Simulation summary

According to transition-state theory on optB88-vdW//r²SCAN+rVV10, the reaction N-H* + MoCp2H2 → N-MoH(C5H5)2* + H2 (MoCp2H2 = bis(cyclopentadienyl)dihydridomolybdenum) at a full inhibitor layer of acetic acid (bound by AcOH + NH2* → C2H3O2* + NH3; 4.3 per nm²) on amorphous Si3N4 with surface densities of 4.3 NH2 and 4.3 NH per nm² (lateral cell area 1.16 nm², under 10 Pa of gas) (remark: not checked against measurements; a spectator ligand has slipped on or left its metal; an unconfirmed saddle; its edge-sharing tetrahedra may be unusually reactive; one patch of a glass that a learned potential made; the slab has a lower form; with estimated vibrations) has an Arrhenius activation energy of the surface reaction starting from the adsorbed state at 250 °C of 3.01 eV, a log10 k_fwd (k_fwd in s⁻¹, adsorbed reactant) at 250 °C of -17.5, a log10(k_−1/s⁻¹) for the reverse step at 250 °C of 0.7 and a log10 of the reaction probability per impingement at T = 250 °C of -25.7.